Calculated properties

formula; symmetry; case; theory; remark; result
cleavage of adsorbed N(CH₃)₂ into adsorbed CH₃NCH₂ and one H adatom on the Si-terminated (021) face of TiSi₂ in the C49 structure (lattice constants ordered a < c < b); -; -; rev-vdW-DF2; -; "C-H bond length in the transition state (breaking bond) 1.55 Å; magnitude of the imaginary frequency at the transition state in the rigid-slab approximation 769 cm⁻¹; Bader charge on the adsorbate in the transition state (net) -1.34 e; ΔE_ZPE‡ for the forward reaction -0.18 eV"
gaseous InCl2(Me-amd); -; name: dichloro(N,N'-dimethylacetamidinato)indium; ωB97M-V//ωB97X-D3(BJ); not checked against measurements; "IE_v 8.49 eV; adiabatic ionization energy 8.10 eV; AEA 1.07 eV; anion vertical electron detachment energy (VEDE) 2.54 eV"
F⁺ elimination from GaF₃⁺ in vacuum to yield GaF₂; -; -; ωB97M-V//ωB97X-D3(BJ); "not checked against measurements; unsure, as CCSD(T) disagrees"; D(0 K) 8.68 eV
Si–O bond-breaking reaction of SiH(SiH₃)₂-OH (a cluster representing silicon) with HF in water; -; 3 further explicit waters, etchant at 1 mol/L, associative path; r²SCAN-D4/SMD//B3LYP-D4; "this method missed its lab check; the change with temperature is unreliable"; log10 of the Eyring rate constant per bond (s⁻¹) at 80 °C and 1 M etchant 3.5
interstitial H in a-InGaZnO₄ at a reduced density of 5.24 g/cm³; -; -; DD-PBE0; "a learned potential made the glass; not checked against measurements; in r2SCAN it would probably ionise first at some sites; a larger cell would probably lower r2SCAN's barrier at some sites"; σ(Em,min) over sites, metal-bound H → OH, q = -1 0.46 eV
acetylacetone (enol) adsorbed on bare monoclinic HfO2(-111); -; coverage 0.76 per nm², reacted: split into C5H7O2 (on Hf) and H (on O), 1 O-H bond opened; ωB97M-V//r²SCAN+rVV10; other products may be lower; ΔE_ads, reactive, from the gas phase (exothermic < 0) -3.06 eV
gas-phase adduct of IrCl(CO)₂ with NH₃ preceding oxidative addition to form IrH(NH₂)Cl(CO)₂; -; singlet; r²SCAN-D4//ωB97X-D3(BJ); not checked against measurements; 298 K enthalpy referenced to the isolated reactants -156.6 kJ/mol
the gas-phase dissociation CHCl3 → CHCl2 + Cl; -; -; r²SCAN-D4//ωB97X-D3(BJ); not checked against measurements; BDE(0 K) 2.97 eV
InSb; F-43m; in tension along [111], other stresses relaxed; PBEsol; not checked against measurements; engineering tensile strain at peak stress 18.8 %
splitting of Ru(PF₃)₄* into Ru(PF₃)₃* and PF₃* on the RuAl(100) surface with aluminum as the outermost layer; -; -; harmonic transition-state theory on rev-vdW-DF2; this method missed its lab check on barriers; "lg(k_fwd/s⁻¹) at 200 °C 2.3; lg(k_fwd/s⁻¹) at 300 °C 4.3; lg(k_fwd/s⁻¹) at 400 °C 5.6"
reaction Ni(CH3C(O)CHC(CH2)O)(acac)* → Ni(acac)* + CH3C(O)CHC(CH2)O* on Si-terminated NiSi2(111); -; acac: acetylacetonate; rev-vdW-DF2; this method puts whole depositions too far uphill; reaction energy E_rxn, non-interacting separate adsorbates -0.68 eV
the aqueous cleavage of the Si-N bond of Si(OH)3-NHSiF3 (a cluster model of silicon nitride) by HF; -; 3 further explicit waters, etchant at 1 mol/L, associative path; r²SCAN-D4/SMD//B3LYP-D4; "this method missed its lab check; the change with temperature is unreliable; ωB97M-V's Si-N barriers are far below those from measured etch rates"; log10 of the Eyring rate constant per bond (s⁻¹) at 80 °C and 1 M etchant 3.9